First-principles data

- Ag5(PO4)Se (P4/nmm): r²SCAN rms displacement at 298 K (Ag, c) 0.119 Å, rms displacement at 298 K (Ag, perpendicular to c) 0.140 Å, rms displacement at 298 K (P, c) 0.101 Å, rms displacement at 298 K (P, perpendicular to c) 0.086 Å, rms displacement at 298 K (O, c) 0.121 Å, rms displacement at 298 K (O, perpendicular to c) 0.106 Å
- garnet-type Ca$_{3}$Ga$_{2}$Ge$_{3}$O$_{12}$: r²SCAN mean longitudinal polar phonon 72 meV
- beta-SiB$_{3}$: r²SCAN thermal expansion at 300 K (a) 5.5 ppm/K, thermal expansion at 300 K (b) 3.3 ppm/K, thermal expansion at 300 K (c) 2.1 ppm/K
- LiMgAlF$_{6}$ (No. 150): r²SCAN largest Pockels coefficient 0.08 pm/V, largest n3r 0.23 pm/V, largest n3r over the permittivity along the field 0.04 pm/V
- Ca$_{3}$TeS$_{2}$ (No. 164), electrons in the conduction band: HSE06+SOC Seebeck coefficient at 900 K (doping 1e+18 per cm³) -634 μV/K, Seebeck coefficient at 900 K (doping 1e+19 per cm³) -437 μV/K, Seebeck coefficient at 900 K (doping 1e+20 per cm³) -244 μV/K, Seebeck coefficient at 900 K (doping 1e+21 per cm³) -86 μV/K
- LiTiO(AsO$_{4}$) (No. 62): r²SCAN rms displacement at 298 K (Li, a) 0.179 Å, rms displacement at 298 K (Li, b) 0.159 Å, rms displacement at 298 K (Li, c) 0.128 Å, rms displacement at 298 K (Ti, a) 0.069 Å, rms displacement at 298 K (Ti, b) 0.066 Å, rms displacement at 298 K (Ti, c) 0.070 Å
- Sr$_{2}$Si$_{2}$O$_{5}$(OH)$_{2}$·H$_{2}$O (No. 43), at a temperature of 300 K: r²SCAN lattice thermal conductivity within one 100 nm grain (a) 1.7 W/(m K), lattice thermal conductivity within one 100 nm grain (b) 1.2 W/(m K), lattice thermal conductivity within one 100 nm grain (c) 1.6 W/(m K)
- alpha-Hf$_{2}$O(PO$_{4}$)$_{2}$ (No. 12): r²SCAN (remark: without LO-TO splitting) top optical phonon 1154 cm-1
- MgV$_{2}$O$_{5}$ (No. 63), at a temperature of 600 K: r²SCAN+U lattice thermal conductivity 3.2 W/(m K), isotopically pure lattice thermal conductivity 3.3 W/(m K), lattice thermal conductivity in 100 nm grains 2.7 W/(m K), lattice thermal diffusivity 1.1 mm²/s, isochoric heat capacity 2.97 MJ/(m³ K), heat capacity weighted anharmonic linewidth percent of frequency 6.2
- Ag$_{2}$CdSiTeSe$_{3}$ (No. 8): HSE06+SOC undoped carriers of each sign (900 K) 2.5e+16 per cm³
- Sr3Fe2TeO9 (P-3c1): r²SCAN+U and HSE06 (remark: has imaginary modes) electronic permittivity 4.43, ionic permittivity 18.3, refractive index 2.10, birefringence 0.063, reflectance below the gap 0.127, electronic polarisability 23.6 Å³ per formula unit
- diamond (C): r²SCAN rms displacement along one axis (C, 0 K) 4.0 pm, rms displacement along one axis (C, 300 K) 4.2 pm
- KSmSe$_{2}$ (No. 166): r²SCAN and r²SCAN+rVV10 static permittivity 12.0
- Sr$_{3}$In$_{5}$ (No. 63): r²SCAN+SOC (remark: The undoped crystal's own electrons and holes change the coefficient by 10 μV/K or more up to 10²¹ per cm³ at 300 K, up to 10²¹ at 600 K and up to 10²¹ at 900 K, and the second set's often at heavier doping and lower temperature too. Those values hang on the overlap, and on giving electrons and holes the same relaxation time. r2SCAN can close a real gap. HSE06 gives these bands no gap) undoped carriers of each sign (300 K) 2.2e+21 per cm³, undoped carriers of each sign (600 K) 2.2e+21 per cm³, undoped carriers of each sign (900 K) 2.2e+21 per cm³
- CaMnSi$_{2}$O$_{6}$ (No. 15), at a temperature of 600 K: r²SCAN+U median free path (heat carriers) 3.7 nm, median speed (heat carriers) 3.5 km/s, median lifetime (heat carriers) 1.3 ps
- Na$_{2}$ZrGe$_{2}$O$_{7}$ (No. 2): r²SCAN mean phonon frequency (Na) 170 cm-1, mean phonon frequency (Zr) 230 cm-1, mean phonon frequency (Ge) 304 cm-1, mean phonon frequency (O) 446 cm-1